{"compound": "K8FeW3O16", "space_group": "P2/m", "system": "element: O", "method": "r2SCAN+U", "surface V_O formation energy [eV]": 1.14}